First-principles data

compound  symmetry  functional  result
Pt4Cu3Hg2(010)  Cmmm  r²SCAN  surface energy per unit area 0.55 J/m2
LiPd2ScSe2  I-42d  r²SCAN  D_calc 6.26 g cm⁻³; energy relative to competing phases 225 meV per atom; cohesive energy Ec 4.14 eV atom⁻¹